At the r²SCAN level, La2Ni4CuAs3 in P-4m2, #115 shows a unscreened plasma energy of free electrons of 3.18 eV, a least unscreened plasma energy over polarisations of 1.84 eV, a lowest plasmon of 14.59 eV, a sunlight absorbed by an opaque piece of 49 %, a daylight through a 10 nm film of 32 % and a width of hyperbolic range of 0.00 eV.
According to r²SCAN, Cu6SnWSe8 in F-43m has a mean Bader charge (Cu) of 0.41 e, a mean Bader charge (Sn) of 1.23 e, a mean Bader charge (W) of 1.25 e and a mean Bader charge (Se) of -0.62 e.
At the r²SCAN level, Ni2AgGa2 in P4/mbm, #127 shows a states at the Fermi level per eV per atom of its element (Ni 3d) of 0.66, a states at the Fermi level per eV per atom of its element (Ag 4d) of 0.058, a states at the Fermi level per eV per atom of its element (Ga 4s) of 0.031 and a states at the Fermi level per eV per atom of its element (Ga 4p) of 0.29.
At the r²SCAN+U+rVV10 level, RbLiCoBr4 in P21/m, #11 shows an electron mass (along b) of 20 m_e and an electron mass (at 6° from a) of 26 m_e.